{"compound": "NaCl-type ZnO with 4.17% Na and 4.17% Ga substitution on the cation sublattice", "system": "fully relaxed Zn44Na2Ga2O48 supercell, one special quasi-random structure", "method": "DFT (r2SCAN)", "remark": "the same calculation in r2SCAN+rVV10 missed its lab check", "relative energy with respect to the wurtzite phase [meV per formula unit]": 175.6}
{"compound": "ZrSiO4", "space_group": "I41/amd", "system": "Al on Si's site next to a vacancy of O, charge +2, spin 1/2, about C1 symmetry, nucleus: Zr with 8 O at 2.13 to 2.32 Å, 4.73 Å from the atom with the most spin", "method": "hybrid DFT (HSE06)", "remark": "the isotropic part is numerically unsure by about 3 MHz; the isotropic part lacks core polarization", "⁹¹Zr Fermi contact term A_iso [MHz]": -0.55}
{"compound": "non-crystalline SiO2 carrying 4.1 OH per nm² of surface", "system": "surface O atom (bonded to Si, and to Si of the adsorbate; 0.3 Å below the adsorbate-free surface's top heavy atom; one of 2 alike) beside the adsorbed product of the step O-H* + O-SiH2Me* → (O)2SiHMe* + H2 (earlier: SiH3Me binds at O-H and loses H as H2), adsorbed at an areal density of 0.69/nm²", "method": "r2SCAN+rVV10", "remark": "one small patch, and a learned potential made the glass; the surface is metastable, as it has a lower form; the product may have lower forms", "internuclear distance of the oxygen-silicon bond [Å]": 1.62, "O–Si(ads) bond length [Å]": 1.64}
{"compound": "first saddle point for oxidation of the Si-Si bond of Si(OH)3-Si(SiH3)3, a cluster model of silicon, by the HO2⁻ anion in water", "system": "3 further explicit waters, etchant at 1 mol/L, multistep oxidation; at this point: Si-O forms and H transfer", "method": "B3LYP-D4/C-PCM", "Si-Si bond distance (bond to the leaving group) [Å]": 2.337, "magnitude of the imaginary wavenumber [cm-1]": 102, "d(Si–O) of the forming bond [Å]": 2.408, "angle between the forming bond and the leaving-group bond [°]": 78}
{"compound": "a Si dangling bond (backed by two Si and one O) near the interface of HfO2/SiO2 on Si(001) (model 2)", "system": "0.5 Å into the Si from interface 1, the upper (001) face of Si against SiO2, total charge -1, reaction: Si-H + H in a bond of the channel → bare Si + H2", "method": "DFT (r2SCAN)", "remark": "one path at one site in one model; the bonds that change differ from those named; an end point may not be fully relaxed; the reactants have a lower arrangement; the same calculation in HSE06 missed its lab check", "forward reaction barrier [eV]": 1.14}
{"compound": "tetragonal (P42/nmc) Hf0.75Zr0.25O2 with Ca on 3.12% of the cation sites and compensating vacancies on 1.56% of the O sites", "system": "stress-free, one quasi-random Hf23Zr8CaO63 cell", "method": "r2SCAN+rVV10", "remark": "not checked against measurements", "theoretical E_g (counting any defect levels) [eV]": 4.67}
{"compound": "Pt adatom on freestanding monolayer 1T-SnSe2", "method": "rev-vdW-DF2", "remark": "the adatom has sunk in, nearly as a split interstitial; not checked against measurements", "binding energy of the free neutral atom to the sheet (positive if bound) [eV]": 5.51}
{"compound": "monoclinic gallia", "system": "Al-Be pair (AlGa–BeGa), charge 0, spin 1/2, on the Ga site with 4 O at a mean 1.84 Å and the Ga site with 6 O at a mean 2.00 Å, about C1 symmetry, nucleus: O with 1 Be at 1.60 Å and 2 Ga at 1.83 to 1.94 Å, 2.7 Å from the atom with the most spin, the lower in isotropic coupling's size of 2 such", "method": "hybrid DFT (HSE06)", "atomic p spin population ρ_p (PAW sphere) [electrons]": 0.019}